Na6H5Cl (C2/m) was studied in r2SCAN, where its main component V_zz of the EFG tensor at Cl equals -0.24 ×10²¹ V/m², its EFG asymmetry (Cl) equals 0.02, its magnitude of e²qQ/h at the Cl site equals 0.480 MHz and its highest Cl NQR frequency equals 0.240 MHz.

Li2SrHfCl8 (P-1) was studied in r2SCAN+rVV10, where its conduction-band effective mass equals 2.40 m_0.

CoPd5Se12 (C2/m) was studied in r2SCAN+rVV10, where its mean atomic volume equals 20.5 Å³/atom.

Within r2SCAN, Ni5Zn2Sn intermetallic (I4/mmm, tetragonal) is found to have a PDOS(E_F) of nickel 3d orbitals per eV per atom of Ni of 0.53, a PDOS(E_F) of zinc 3d orbitals per eV per atom of Zn of 0.013, a PDOS(E_F) of tin 5s orbitals per eV per atom of Sn of 0.053 and a PDOS(E_F) of tin 5p orbitals per eV per atom of Sn of 0.28.